NiCl2/SiH2Cl2 thermal ALD of NiSi2 (NiCl2 dosed first) on Si-terminated NiSi2(111), doses: 10 Pa for 2 s then 100 Pa for 10 s, with 5 s purges
functional: a mean-field microkinetic model on optB88-vdW//rev-vdW-DF2 (worse than guessing on published processes)
remark: this model missed its lab check; growth from the precursor alone may be false; some by-products' volatility is assumed; saturation is unsure, as dense layers rebuild the surface; self-limited growth, off the film's composition; the amount may depend on the film's assumed reach
net Ni growth per cycle at 300 °C: 14 atoms/nm²
net Si growth per cycle at 300 °C: 14 atoms/nm²
net Ni growth per cycle at 400 °C: 20 atoms/nm²
net Si growth per cycle at 400 °C: 24 atoms/nm²

thermal ALD of Ni2Si on Ni-terminated δ-Ni2Si(100) (axes b < a < c) from Ni(CO)4, then SiH2Cl2, doses: 10 Pa for 2 s then 100 Pa for 10 s, with 5 s purges
functional: a mean-field microkinetic model on RPBE//rev-vdW-DF2 (worse than guessing on published processes)
remark: this model missed its lab check; growth from the precursor alone may be false; the model has no sink for the precursor's carbon, so any that stays limits growth; some by-products' volatility is assumed; unlimited, CVD-like growth from an endless supply of gas, with solid C favoured
net Ni growth per cycle at 100 °C: 97 atoms/nm²
net Si growth per cycle at 100 °C: 54 atoms/nm²
net Ni growth per cycle at 300 °C: 31000 atoms/nm²
net Si growth per cycle at 300 °C: 19000 atoms/nm²
net Ni growth per cycle at 400 °C: 130000 atoms/nm²
net Si growth per cycle at 400 °C: 72000 atoms/nm²

thermal ALD of NiSi on Ni/Si-terminated NiSi(111) from NiCp2, then SiH3N(CH3)2, doses: 10 Pa for 2 s then 100 Pa for 10 s, with 5 s purges
functional: a mean-field microkinetic model on r2SCAN+rVV10//rev-vdW-DF2 (worse than guessing on published processes)
remark: this model missed its lab check; the model has no sink for the precursor's carbon, so any that stays limits growth; no growth of NiSi, with solid C favoured; that may be false, as this functional puts deposition too far uphill
net Ni growth per cycle at 300 °C: 0.00 atoms/nm²
net Si growth per cycle at 300 °C: 0.00 atoms/nm²